First-principles data

crystal & system & functional & remark & quadrupole coupling C_Q of ⁷¹Ga [MHz] \\
\hline
amorphous-phase InGaZnO4 & Ga atom (bonded to 4 O; 3.79 Å from the defect) at an O vacancy (charge +2; the missing O was bonded to 1 In, 2 Ga and 1 Zn; nearest metals In at 2.3 Å, Zn at 2.3 Å, Ga at 2.4 Å, Ga at 2.7 Å and Ga at 2.9 Å) & HSE06 on r2SCAN geometries & such values missed their lab check; a learned potential made the glass; includes a lasting rearrangement of the glass & -19.6 \\